Relaxed structures from a DFT study of B on Si's site next to Sc on Si's site in SiC (P63mc)

They can include metastable forms and reference structures, such as a clean host or a free molecule. Learned potentials proposed many of the starting structures, and made any amorphous part.

A periodic cell (BC200ScSi198, charge -2), relaxed in r2SCAN:
400
Lattice="15.3893 0 0 -7.6947 13.3275 0 0 0 20.1545" pbc="T T T"
Si -0.001 0.003 0.004
Si 3.077 0.002 0.002
Si 6.155 0.001 0
Si 9.233 0 0
Si 12.312 0.003 0.005
Si -1.539 2.666 0.006
Si 1.537 2.666 0.005
Si 4.615 2.666 0.003
Si 7.694 2.666 0.001
Si 10.774 2.666 0.005
Si -3.077 5.33 0.004
Si -0.001 5.33 0.005
Si 3.077 5.331 0.003
Si 6.155 5.331 0.001
Si 9.233 5.331 0.002
Si -4.617 7.997 0
Si -1.538 7.996 0.002
Si 1.538 7.995 0.003
Si 4.616 7.996 0.001
Si 7.694 7.997 0
Si -6.157 10.663 0
Si -3.078 10.662 0
Si 0 10.662 0
Si 3.078 10.662 0.001
Si 6.155 10.663 0.002
C -0.001 0.003 1.892
C 3.078 0.003 1.889
C 6.155 0 1.888
C 9.232 0 1.886
C 12.311 0.003 1.893
C -1.538 2.667 1.892
C 1.536 2.666 1.892
C 4.614 2.666 1.891
C 7.693 2.666 1.888
C 10.775 2.665 1.893
C -3.076 5.33 1.892
C -0.002 5.329 1.892
C 3.077 5.331 1.89
C 6.155 5.331 1.889
C 9.233 5.332 1.889
C -4.617 7.997 1.887
C -1.537 7.996 1.889
C 1.537 7.995 1.89
C 4.616 7.997 1.889
C 7.694 7.997 1.889
C -6.156 10.662 1.887
C -3.078 10.663 1.888
C -0.001 10.662 1.888
C 3.077 10.661 1.888
C 6.155 10.662 1.889
Si -0.004 1.783 2.538
Si 3.071 1.781 2.531
Si 6.153 1.778 2.523
Si 9.233 1.777 2.521
Si 12.319 1.782 2.539
Si -1.537 4.438 2.538
Si 1.537 4.442 2.531
Si 4.615 4.443 2.524
Si 7.694 4.443 2.522
Si 10.773 4.443 2.524
Si -3.077 7.108 2.521
Si -0.001 7.102 2.531
Si 3.077 7.107 2.524
Si 6.155 7.108 2.522
Si 9.234 7.108 2.522
Si -4.617 9.774 2.52
Si -1.539 9.772 2.522
Si 1.538 9.772 2.522
Si 4.616 9.774 2.522
Si 7.694 9.775 2.522
Si -6.156 12.441 2.521
Si -3.08 12.441 2.522
Si -0.001 12.439 2.521
Si 3.077 12.44 2.521
Si 6.156 12.44 2.524
C -0.004 1.782 4.428
C 3.069 1.782 4.422
C 6.152 1.778 4.414
C 9.23 1.776 4.41
C 12.323 1.785 4.434
C -1.537 4.438 4.428
C 1.54 4.444 4.414
C 4.616 4.443 4.416
C 7.694 4.443 4.415
C 10.772 4.443 4.413
C -3.078 7.112 4.408
C 0 7.099 4.422
C 3.078 7.108 4.416
C 6.156 7.109 4.416
C 9.234 7.109 4.415
C -4.617 9.774 4.412
C -1.539 9.772 4.415
C 1.537 9.771 4.414
C 4.616 9.774 4.415
C 7.694 9.774 4.415
C -6.153 12.438 4.408
C -3.08 12.44 4.415
C -0.002 12.438 4.414
C 3.074 12.438 4.41
C 6.156 12.439 4.413
Si 0.004 0.004 5.039
Si 3.074 0.007 5.044
Si 6.153 0.001 5.04
Si 9.232 0 5.039
Si 12.309 0.003 5.04
Si 4.609 2.665 5.044
Si 7.693 2.664 5.04
Si 10.774 2.663 5.04
Si -3.073 5.334 5.039
Si 3.072 5.329 5.046
Si 6.154 5.33 5.042
Si 9.237 5.33 5.043
Si -4.614 7.997 5.039
Si -1.535 7.99 5.044
Si 1.534 7.991 5.044
Si 4.614 7.997 5.042
Si 7.695 7.998 5.041
Si -6.154 10.665 5.039
Si -3.078 10.663 5.04
Si -0.001 10.66 5.04
Si 3.075 10.662 5.04
Si 6.155 10.666 5.043
Si -1.52 2.677 5.126
Si 1.523 2.678 5.082
Si 0.002 5.312 5.082
C 3.067 0.014 6.928
C 6.152 0.001 6.927
C 9.231 -0.001 6.926
C 4.605 2.668 6.926
C 7.689 2.665 6.924
C 10.767 2.662 6.911
C -3.08 5.346 6.907
C 3.08 5.333 6.928
C 6.156 5.332 6.928
C 9.235 5.332 6.93
C -4.617 8 6.923
C -1.533 7.982 6.928
C 1.535 7.986 6.926
C 4.617 7.997 6.928
C 7.695 7.998 6.928
C -6.153 10.662 6.923
C -3.079 10.662 6.927
C -0.002 10.66 6.927
C 3.074 10.659 6.924
C 6.156 10.664 6.93
C -7.683 13.319 6.907
C 4.611 13.326 6.911
C -1.464 2.71 7.028
C 1.464 2.722 6.951
C 0.011 5.239 6.951
Si 1.513 0.936 7.551
Si 4.608 0.894 7.556
Si 7.693 0.889 7.557
Si 10.779 0.893 7.552
Si 13.867 0.874 7.551
B 0.082 3.602 7.571
Si 3.039 3.553 7.559
Si 6.146 3.552 7.558
Si 9.235 3.551 7.561
Si 12.306 3.577 7.551
Si -1.511 6.174 7.551
Si 1.518 6.188 7.559
Si 4.612 6.217 7.559
Si 7.696 6.219 7.559
Si 10.78 6.223 7.561
Si -3.072 8.877 7.557
Si 0 8.876 7.556
Si 3.071 8.879 7.558
Si 6.155 8.887 7.559
Si 9.237 8.888 7.558
Si 1.538 11.55 7.557
Si -4.621 11.561 7.557
Si -1.54 11.551 7.557
Si 4.614 11.554 7.561
Si 7.7 11.556 7.561
C 0.229 3.687 9.244
C 13.854 0.646 9.373
C 1.536 0.891 9.447
C 10.774 0.89 9.448
C 12.103 3.68 9.373
C -1.539 6.216 9.447
C 4.619 0.888 9.453
C 7.692 0.887 9.453
C 3.128 3.557 9.453
C 6.157 3.555 9.452
C 9.19 3.552 9.455
C 4.622 6.223 9.453
C 7.691 6.223 9.453
C 1.566 6.263 9.453
C 10.752 6.261 9.455
C -3.076 8.888 9.453
C 0 8.888 9.453
C 3.079 8.887 9.452
C 6.156 8.882 9.453
C 9.234 8.886 9.453
C 1.536 11.55 9.453
C 4.593 11.515 9.455
C 7.72 11.513 9.455
C -4.614 11.551 9.453
C -1.539 11.551 9.453
Sc -1.493 2.693 9.888
Si 1.549 2.705 10.022
Si 0.038 5.322 10.022
Si 3.069 0.008 10.068
Si 6.154 0 10.073
Si 9.238 0.003 10.071
Si 4.628 2.668 10.072
Si 7.681 2.667 10.075
Si 10.749 2.686 10.061
Si 3.08 5.333 10.067
Si 6.155 5.331 10.072
Si 9.232 5.334 10.07
Si 12.284 5.35 10.061
Si -4.622 8.01 10.075
Si -1.537 7.986 10.067
Si 1.546 8.006 10.072
Si 4.616 7.997 10.072
Si 7.696 7.998 10.073
Si -6.148 10.652 10.075
Si -3.077 10.663 10.072
Si -0.002 10.661 10.073
Si 3.071 10.651 10.075
Si 6.156 10.66 10.07
Si 4.622 13.298 10.061
Si 7.697 13.296 10.061
C 1.535 2.671 11.944
C 0.002 5.326 11.944
C 3.077 0.001 11.963
C 6.155 0 11.966
C 9.233 0 11.965
C 4.619 2.664 11.967
C 7.69 2.664 11.969
C 10.768 2.666 11.963
C -3.08 5.335 11.964
C 3.079 5.332 11.964
C 6.156 5.331 11.965
C 9.233 5.332 11.965
C -4.617 8.002 11.969
C -1.539 7.996 11.963
C 1.539 8 11.967
C 4.616 7.998 11.965
C 7.695 7.998 11.966
C -6.152 10.661 11.969
C -3.077 10.663 11.966
C -0.001 10.663 11.966
C 3.074 10.66 11.969
C 6.156 10.662 11.965
C -7.693 13.324 11.964
C 4.615 13.325 11.963
C -1.538 2.667 12.087
Si -0.011 1.787 12.592
Si 3.067 1.784 12.58
Si 6.153 1.777 12.596
Si 9.237 1.78 12.592
Si 12.325 1.786 12.592
Si -1.536 4.43 12.592
Si 1.532 4.439 12.58
Si 4.614 4.442 12.59
Si 7.695 4.442 12.592
Si 10.778 4.441 12.589
Si -3.077 7.104 12.591
Si 0 7.096 12.58
Si 3.076 7.107 12.59
Si 6.155 7.108 12.592
Si 9.235 7.108 12.592
Si -4.616 9.775 12.597
Si -1.539 9.771 12.591
Si 1.538 9.772 12.596
Si 4.616 9.776 12.592
Si 7.695 9.776 12.592
Si -6.16 12.443 12.591
Si -3.081 12.442 12.591
Si 0.001 12.44 12.592
Si 3.082 12.442 12.591
Si 6.156 12.445 12.589
C 0.014 1.77 14.504
C 3.078 1.779 14.486
C 6.155 1.777 14.494
C 9.23 1.777 14.493
C 12.297 1.77 14.505
C 1.537 4.442 14.489
C 4.616 4.443 14.491
C 7.694 4.443 14.492
C 10.773 4.442 14.493
C -1.539 4.459 14.504
C -3.079 7.111 14.493
C 0.001 7.108 14.486
C 3.078 7.108 14.491
C 6.155 7.109 14.491
C 9.233 7.108 14.492
C -4.616 9.774 14.495
C -1.539 9.774 14.491
C 1.538 9.774 14.494
C 4.616 9.774 14.492
C 7.694 9.774 14.492
C -6.154 12.437 14.493
C -3.078 12.44 14.491
C -0.001 12.439 14.492
C 3.076 12.437 14.493
C 6.155 12.441 14.493
Si 0.002 0.002 15.115
Si 3.076 0.003 15.11
Si 6.155 0 15.113
Si 9.234 0.001 15.112
Si 12.309 0.002 15.116
Si -1.539 2.666 15.095
Si 1.538 2.664 15.113
Si 4.614 2.665 15.11
Si 7.694 2.665 15.113
Si 10.772 2.663 15.116
Si -3.075 5.333 15.115
Si -0.002 5.332 15.113
Si 3.074 5.329 15.11
Si 6.155 5.331 15.112
Si 9.236 5.33 15.112
Si -4.616 7.997 15.113
Si -1.538 7.995 15.11
Si 1.537 7.995 15.11
Si 4.615 7.997 15.112
Si 7.695 7.997 15.112
Si -6.156 10.664 15.113
Si -3.078 10.663 15.113
Si -0.001 10.662 15.113
Si 3.077 10.663 15.113
Si 6.155 10.666 15.112
C 3.077 0.001 17.003
C 6.155 0 17.005
C 9.233 0 17.005
C -1.539 2.666 17
C 1.541 2.668 17.008
C 4.616 2.666 17.004
C 7.694 2.667 17.005
C 10.77 2.667 17.009
C -3.08 5.333 17.009
C 0.002 5.333 17.008
C 3.077 5.331 17.004
C 6.155 5.332 17.004
C 9.233 5.332 17.006
C -4.617 7.997 17.005
C -1.539 7.996 17.003
C 1.538 7.996 17.004
C 4.616 7.997 17.004
C 7.694 7.997 17.004
C -6.157 10.662 17.005
C -3.078 10.663 17.005
C -0.001 10.662 17.005
C 3.078 10.662 17.005
C 6.155 10.662 17.006
C -7.695 13.326 17.009
C 4.616 13.326 17.009
Si 1.537 0.89 17.635
Si 4.615 0.89 17.634
Si 7.694 0.889 17.634
Si 10.773 0.89 17.636
Si 13.85 0.891 17.634
Si -0.002 3.554 17.634
Si 3.076 3.555 17.636
Si 6.154 3.554 17.634
Si 9.234 3.554 17.637
Si 12.313 3.553 17.634
Si -1.539 6.218 17.635
Si 1.538 6.219 17.636
Si 4.615 6.219 17.634
Si 7.694 6.22 17.634
Si 10.773 6.219 17.637
Si -3.077 8.885 17.634
Si 0 8.884 17.634
Si 3.077 8.885 17.634
Si 6.155 8.886 17.634
Si 9.233 8.886 17.634
Si -4.618 11.552 17.634
Si -1.539 11.551 17.634
Si 1.539 11.551 17.634
Si 4.617 11.552 17.637
Si 7.694 11.552 17.637
C 1.538 0.889 19.532
C 4.616 0.89 19.53
C 7.694 0.889 19.53
C 10.772 0.889 19.533
C 13.85 0.89 19.532
C -0.001 3.554 19.532
C 3.077 3.555 19.533
C 6.154 3.554 19.531
C 9.233 3.554 19.534
C 12.312 3.554 19.532
C -1.539 6.22 19.532
C 1.539 6.22 19.533
C 4.616 6.22 19.531
C 7.694 6.22 19.531
C 10.772 6.22 19.533
C -3.078 8.885 19.531
C 0 8.885 19.53
C 3.077 8.885 19.531
C 6.155 8.885 19.531
C 9.233 8.885 19.53
C -4.617 11.552 19.531
C -1.539 11.551 19.53
C 1.538 11.551 19.53
C 4.616 11.551 19.534
C 7.694 11.551 19.533
